Simulation summary

We ran DFT-PBEsol on Ir3Al5 (P2/m) and found that its electrical resistivity at 300 K is 29.1 μΩ-cm.
When Ti3HfC2N2 (Cmmm) (on the lattice of Ti3NbC2N2) is calculated with DFT (r2SCAN), the electrical resistivity at 300 K is 17.5 μΩ-cm.
When Mg2HfZrRh4 (P4/mmm) is calculated with DFT (r2SCAN), the electrical resistivity at 300 K is 12.1 μΩ-cm.
We ran DFT (r2SCAN) on WMoRuPt (Pmmm) and found that its electrical resistivity at 300 K is 12.3 μΩ-cm.